Simulation summary

At the r²SCAN+rVV10 level, a free-standing (101) film of 3 cation layers cut from tetragonal (P42/nmc) Hf0.5Zr0.5O2 (indexed on a 3.6 × 3.6 × 5.2 Å cell, Hf and Zr in alternate planes, in-plane lattice relaxed, with areas as cut, bare) (remark: not checked against measurements; the k-mesh can miss a band edge) shows a surface ionization potential on the side where the vacuum level lies higher of 7.45 eV, an ionization energy of the surface with the lower vacuum level of 7.42 eV, a depth of the conduction band minimum below the higher of the two surface vacuum levels of 2.96 eV and an electron affinity of the surface with the lower vacuum level of 2.93 eV.
According to one-shot HSE06 on r²SCAN+rVV10 orbitals and geometries, a free-standing ZrO2 slab (parent phase: tetragonal P42/nmc, orientation: (100), cation layers: 8) (bare surfaces, 2 × 1 lateral supercell, indices for lattice parameters 3.6, 3.6 and 5.2 Å) (remark: this method missed its lab check; it may have no barrier to the lower form; only metastable; the k-mesh can miss a band edge) has a bulk-referenced ionization potential on the side with the higher vacuum level of 9.07 eV and an E_vac − E_VBM(bulk) on the side with the lower vacuum level of 7.73 eV.
At the one-shot HSE06 on r²SCAN+rVV10 orbitals and geometries level, a freestanding HfO2 membrane with (201) faces and 8 cation layers, derived from the antipolar orthorhombic Pbca polymorph (Miller indices referred to a 10.0 × 5.2 × 5.0 Å cell, 6 H2O adsorbed per 74 Å² surface cell on each side) (remark: this method missed its lab check; some molecules are loosely bound and turn easily; sensitive to the arrangement of H; the k-mesh can miss a band edge) shows a bulk-referenced ionization potential (average of the two surfaces) of 7.55 eV.